Computed values

When an In atom (bonded to 5 O; 3.73 Å from the defect) at interstitial H (charge -1; as H on metal; nearest metals Zn at 1.7 Å, Zn at 1.8 Å, Zn at 3.5 Å, Ga at 3.6 Å and In at 3.7 Å) in amorphous InGaZnO4 of low density (5.24 g/cm³) is calculated with r2SCAN (remark: not checked against measurements; a learned potential made the glass; usually not the lowest form at this charge; includes a lasting rearrangement of the glass; without the cell's charged background, about 0.2 eV higher per unit of positive charge; with the core hole its sign may differ), the initial-state In 1s binding energy relative to the average for indium in the defect-free film is 0.14 eV and the initial-state In 1s core-level binding energy shift relative to the same atom in the defect-free structure is -0.22 eV.
We ran r2SCAN on an In atom (bonded to 5 O; 2.49 Å from the defect) at interstitial H (charge -1; as a hydroxyl; nearest metals In at 2.5 Å, In at 2.5 Å, In at 2.8 Å, In at 3.0 Å and In at 3.1 Å) in amorphous indium-gallium oxide (3:1 In:Ga) (remark: not checked against measurements; a learned potential made the glass; it may ionize in a larger cell; metals trap two of the electrons, and in HSE06 such forms are almost never as stable as charge +1; includes a lasting rearrangement of the glass; without the cell's charged background, about 0.2 eV higher per unit of positive charge; with the core hole its sign may differ) and found that its initial-state In 1s binding energy relative to the average for indium in the defect-free film is -0.09 eV and its initial-state In 1s core-level binding energy shift relative to the same atom in the defect-free structure is -0.01 eV.
When an In atom (bonded to 4 O; 3.49 Å from the defect) at an O vacancy holding one H (charge +1; as H on metal; the missing O was bonded to 1 In and 2 Ga; nearest metals Ga at 1.8 Å, In at 2.3 Å, Ga at 2.7 Å, In at 3.6 Å and In at 3.6 Å) in amorphous In-Ga-Zn oxide (In:Ga:Zn = 4:1:1) is calculated with r2SCAN (remark: not checked against measurements; a learned potential made the glass; without the cell's charged background, about 0.2 eV higher per unit of positive charge; with the core hole its sign may differ), the initial-state In 1s binding energy relative to the average for indium in the defect-free film is 0.35 eV and the initial-state In 1s core-level binding energy shift relative to the same atom in the defect-free structure is -0.05 eV.
When an In atom (bonded to 5 O; 2.67 Å from the defect) at interstitial H (charge +1; as a hydroxyl; nearest metals In at 2.6 Å, In at 2.7 Å, In at 2.8 Å, Ga at 2.8 Å and In at 2.9 Å) in non-crystalline In–Ga–Zn oxide with [In]:[Ga]:[Zn] = 3:1:2 is calculated with r2SCAN (remark: not checked against measurements; a learned potential made the glass; without the cell's charged background, about 0.2 eV higher per unit of positive charge; with the core hole its sign may differ), the initial-state In 1s binding energy relative to the average for indium in the defect-free film is 0.25 eV and the initial-state In 1s core-level binding energy shift relative to the same atom in the defect-free structure is 0.25 eV.
When an In atom (bonded to 6 O; to 5 O without the defect; 3.17 Å from the defect) at interstitial H (charge -1; as a hydroxyl; nearest metals In at 2.7 Å, In at 2.8 Å, In at 2.9 Å, Ga at 2.9 Å and Ga at 2.9 Å) in non-crystalline In–Ga–Zn oxide with [In]:[Ga]:[Zn] = 2:1:1 is calculated with r2SCAN (remark: not checked against measurements; a learned potential made the glass; metals trap two of the electrons, and in HSE06 such forms are almost never as stable as charge +1; includes a lasting rearrangement of the glass; without the cell's charged background, about 0.2 eV higher per unit of positive charge; with the core hole its sign may differ), the initial-state In 1s binding energy relative to the average for indium in the defect-free film is -0.30 eV and the initial-state In 1s core-level binding energy shift relative to the same atom in the defect-free structure is -0.50 eV.
We ran r2SCAN on an In atom (bonded to 5 O; to 6 O without the defect; 3.13 Å from the defect) at interstitial H (charge +1; as a hydroxyl; nearest metals Zn at 2.5 Å, In at 2.7 Å, Zn at 2.7 Å, In at 2.8 Å and Zn at 2.8 Å) in non-crystalline In–Ga–Zn oxide with [In]:[Ga]:[Zn] = 3:1:1 (remark: not checked against measurements; a learned potential made the glass; without the cell's charged background, about 0.2 eV higher per unit of positive charge; with the core hole its sign may differ) and found that its initial-state In 1s binding energy relative to the average for indium in the defect-free film is 0.13 eV and its initial-state In 1s core-level binding energy shift relative to the same atom in the defect-free structure is -0.09 eV.
We ran r2SCAN on an In atom (with a share of the trapped electrons; neighbours O at 2.09, 2.16, 2.24 and 2.26 Å; nearest metal In at 3.11 Å; 2.04 Å from the defect) at an O vacancy (charge 0; the missing O was bonded to 3 In; nearest metals In at 1.7 Å, In at 2.0 Å, In at 2.6 Å, In at 3.8 Å and In at 3.8 Å) in glassy In$_{2}$O$_{3}$ (remark: not checked against measurements; a learned potential made the glass; it may ionize in a larger cell; with the core hole its sign may differ) and found that its initial-state In 1s binding energy relative to the average for indium in the defect-free film is 0.40 eV and its initial-state In 1s core-level binding energy shift relative to the same atom in the defect-free structure is 0.30 eV.
When an In atom (bonded to 5 O; 3.27 Å from the defect) at an O vacancy holding one H (charge +1; as H on metal; the missing O was bonded to 1 In, 1 Ga and 1 Zn; nearest metals Ga at 2.0 Å, Zn at 2.0 Å, In at 2.2 Å, In at 3.2 Å and In at 3.3 Å) in amorphous In-Ga-Zn oxide (In:Ga:Zn = 4:2:3) is calculated with r2SCAN (remark: not checked against measurements; a learned potential made the glass; includes a lasting rearrangement of the glass; without the cell's charged background, about 0.2 eV higher per unit of positive charge; with the core hole its sign may differ), the initial-state In 1s binding energy relative to the average for indium in the defect-free film is 0.59 eV and the initial-state In 1s core-level binding energy shift relative to the same atom in the defect-free structure is 0.60 eV.
When an In atom (bonded to 5 O; to 6 O without the defect; 2.40 Å from the defect) at an O vacancy holding one H (charge +1; as H on metal; the missing O was bonded to 3 In and 1 Ga; nearest metals Ga at 1.8 Å, In at 2.3 Å, In at 2.4 Å, Ga at 3.2 Å and In at 3.3 Å) in amorphous indium-gallium oxide (1:1 In:Ga) is calculated with r2SCAN (remark: not checked against measurements; a learned potential made the glass; without the cell's charged background, about 0.2 eV higher per unit of positive charge; with the core hole its sign may differ), the initial-state In 1s binding energy relative to the average for indium in the defect-free film is 0.57 eV and the initial-state In 1s core-level binding energy shift relative to the same atom in the defect-free structure is 0.38 eV.
When an In atom (bonded to 6 O; 3.81 Å from the defect) at interstitial H (charge -1; as a hydroxyl; nearest metals In at 2.6 Å, Ga at 2.7 Å, In at 2.7 Å, In at 2.7 Å and In at 2.8 Å) in non-crystalline In–Ga–Zn oxide with [In]:[Ga]:[Zn] = 10:1:1 is calculated with r2SCAN (remark: not checked against measurements; a learned potential made the glass; it may ionize in a larger cell; metals trap two of the electrons, and in HSE06 such forms are almost never as stable as charge +1; without the cell's charged background, about 0.2 eV higher per unit of positive charge; with the core hole its sign may differ), the initial-state In 1s binding energy relative to the average for indium in the defect-free film is 0.03 eV and the initial-state In 1s core-level binding energy shift relative to the same atom in the defect-free structure is 0.04 eV.